Calculated properties

## amorphous HfO2 surface with an OH density of 6.7 nm⁻², tetrakis(dimethylamido)hafnium adsorbed on a full inhibitor layer of butyltrihydroxysilane (bound by Si(nBu)(OH)3 + OH* → SiC4H11O3* + H2O; 4.2 per nm²), less one molecule per cell,, 1.19 nm² cell
transition-state theory on r2SCAN+rVV10 results
remark: not checked against measurements; one patch of a glass that a learned potential made; the reference layer relaxed to a lower form; with estimated vibrations
Arrhenius parameter Ea of molecular desorption at 250 °C: 0.87 eV
log10 of the attempt frequency for molecular desorption in s⁻¹ at 250 °C: 19.1
decadic logarithm of the molecular desorption rate constant in s⁻¹ at 150 °C: 8.7
decadic logarithm of the molecular desorption rate constant in s⁻¹ at 250 °C: 10.7
decadic logarithm of the molecular desorption rate constant in s⁻¹ at 350 °C: 12.0

## bare Ru(0001), reaction [C11H26NSi]* + HfCp(NMe2)3 → NMe2* + [C11H26NSi]Hf(C5H5)(NMe2)2* (HfCp(NMe2)3 = (cyclopentadienyl)tris(dimethylamido)hafnium) at a full inhibitor layer of (dimethylamino)dimethyl(octyl)silane (bound by SiMe2(nOct)(NMe2) → SiC12H28N* + ½ H2; 1.9 per nm²), less one molecule per cell,, 1.57 nm² cell, gas at 10 Pa
transition-state theory on r2SCAN+rVV10 results
remark: not checked against measurements; from a constrained structure, not a true saddle; the final products' energy is unknown; the reference layer relaxed to a lower form; with estimated vibrations
lg(r_net / s⁻¹) per site, competing pathways excluded, T = 150 °C: -29.9
lg(r_net / s⁻¹) per site, competing pathways excluded, T = 250 °C: -24.8
lg(r_net / s⁻¹) per site, competing pathways excluded, T = 350 °C: -21.9

## bare Cu(111), reaction Ru(tmm)(CO)3 → Ru(tmm)(CO)2* + CO* (Ru(tmm)(CO)3 = tricarbonyl(trimethylenemethane)ruthenium) at a full inhibitor layer of iodoethane (bound by EtI → C2H5* + I*; 2.7 per nm²), less one molecule per cell,, 1.48 nm² cell, gas at 10 Pa
transition-state theory on optB88-vdW//r2SCAN+rVV10 results
remark: not checked against measurements; the inhibitors move aside, over an unknown barrier; with estimated vibrations
common logarithm of the forward reaction rate coefficient (per second, from the adsorbed state) at 250 °C: 6.9
log10 of the rate constant of the reverse reaction in s⁻¹ at 250 °C: 6.4
log10 of the site-normalized forward reaction rate in s⁻¹ at 250 °C, treating the reaction as irreversible: 0.5

## amorphous SiO2 surface with an OH density of 4.1 nm⁻², bis(cyclopentadienyl)nickel adsorbed on a full inhibitor layer of (dimethylamino)trimethylsilane (bound by SiMe3(NMe2) + H* → SiC3H9* + C2H7N; 2.8 per nm²), less one molecule per cell,, 1.45 nm² cell
optB88-vdW//r2SCAN+rVV10 results
remark: not checked against measurements; one patch of a glass that a learned potential made; the slab has a lower form
molecular adsorption energy (negative if bound): -0.90 eV